{"compound": "amorphous HfO₂ surface with an OH density of 6.7 nm⁻²", "system": "reaction [C5HF6O2]* + HfCl4 → Cl* + [C5HF6O2]HfCl3* at a full inhibitor layer of hexafluoroacetylacetone (enol) (bound by Hhfac + OH* → C5HO2F6* + H2O; 2.5 per nm²), less one molecule per cell,, A = 1.19 nm² per cell", "method": "r²SCAN+rVV10", "remark": "not checked against measurements; a lower path may exist; one patch of a glass that a learned potential made; the reference layer relaxed to a lower form; the top may be a constrained point on the way into the layer; the top of the way in, as none of the reaction's own was located", "transition-state energy (relative to the separated reactants) [eV]": -0.62}
{"compound": "methylated a-SiO₂ slab modeling SiOCH, bearing 2.8 Si-CH₃ groups and 1.4 OH groups per nm²", "system": "reaction Ru(acac)2(CO)2 → Ru(acac)2(CO)* + CO (Ru(acac)2(CO)2 = bis(acetylacetonato)dicarbonylruthenium) at a full inhibitor layer of acetic acid (bound by AcOH + OH* → C2H3O2* + H2O; 0.7 per nm²), A = 1.45 nm² per cell", "method": "rev-vdW-DF2//r²SCAN+rVV10", "remark": "not checked against measurements; one patch of a glass that a learned potential made; the slab may have a lower form", "transition-state energy (relative to the separated reactants) [eV]": 1.40, "shift of the transition-state energy by the inhibitor (inhibited less uninhibited surface, each at its best site) [eV]": 0.49, "reaction energy (from the separated reactants to the adsorbed products) [eV]": 1.04, "reaction energy (from the separated reactants to the separated products) [eV]": 1.33}
{"compound": "W (110), bare", "system": "reaction Mo(C6H6)2 → Mo(C6H6)* + C6H6* at a full inhibitor layer of butanethiol (bound by BuSH → C4H9S* + ½ H2; 6.1 per nm²), A = 1.48 nm² per cell", "method": "optB88-vdW//r²SCAN+rVV10", "remark": "not checked against measurements; a structure isn't fully relaxed; from a constrained structure, not a true saddle; the inhibitors move aside, over an unknown barrier", "transition-state energy (relative to the separated reactants) [eV]": 8.72, "shift of the transition-state energy by the inhibitor (inhibited less uninhibited surface, each at its best site) [eV]": 11.49}
{"compound": "clean (100)-oriented TiN surface", "system": "reaction [C4H9S]* + ZnEt2 → Et* + [C4H9S]ZnEt (ZnEt2 = diethylzinc) at a full inhibitor layer of butanethiol (bound by BuSH → C4H9S* + ½ H2; 5.6 per nm²), A = 1.78 nm² per cell", "method": "optB88-vdW//r²SCAN+rVV10", "remark": "not checked against measurements; from a constrained structure, not a true saddle; the products lie above the transition state; the reference layer relaxed to a lower form; the top may be a constrained point on the way into the layer", "transition-state energy (relative to the separated reactants) [eV]": 1.43}
{"compound": "bare Cu(110)", "system": "reaction Hf(NMe2)4 → Hf(NMe2)3* + NMe2* (Hf(NMe2)4 = tetrakis(dimethylamido)hafnium) at a full inhibitor layer of aniline (bound by aniline → C6H6N* + ½ H2; 3.7 per nm²), less one molecule per cell,, 1.08 nm² cell", "method": "optB88-vdW//r²SCAN+rVV10", "remark": "not checked against measurements", "transition-state energy (relative to the separated reactants) [eV]": -0.67, "activation barrier (from the adsorbed state) [eV]": 0.91, "reaction energy (from the separated reactants to the adsorbed products) [eV]": -1.13}
{"compound": "Ru (0001), bare", "system": "reaction [C5H6O2]H* + CoCp2 → [C5H6O2]Co(C5H5)* + CpH (CoCp2 = bis(cyclopentadienyl)cobalt) at a full inhibitor layer of acetylacetone (enol) (bound by Hacac → C5H7O2* + ½ H2; 2.5 per nm²), A = 1.57 nm² per cell", "method": "r²SCAN+rVV10", "remark": "not checked against measurements", "transition-state energy (relative to the separated reactants) [eV]": 1.12, "activation barrier (from the adsorbed state) [eV]": 2.01, "reaction energy (from the separated reactants to the adsorbed products) [eV]": 0.13, "reaction energy (from the separated reactants to the separated products) [eV]": 0.64}